Within r2SCAN meta-GGA, PdSi [Pmmn] (under 1.5 GPa) (remark: doubtful: it includes the strain energy of another functional's geometry) is found to have an enthalpy with the Pnma phase taken as zero of 53.71 meV/atom.

Within DFT-LDA, Mg₂SiO₄ [Pbam] (under 7.5 GPa) (remark: doubtful: it includes the strain energy of another functional's geometry) is found to have an enthalpy with the Pnma phase taken as zero of 6.310 meV/atom.